First-principles data

Compound & System & Method & Remark & NQCC C_Q for Ga-71 [MHz] & EFG tensor asymmetry \\
\hline
InGaZnO₄ in the amorphous phase & Ga atom (bonded to 4 O at 1.81 to 1.87 Å) (the higher in coupling of 2 such), pristine structure from quench run 5 & r2SCAN & such values missed their lab check; a learned potential made the glass & 16.8 & 0.47 \\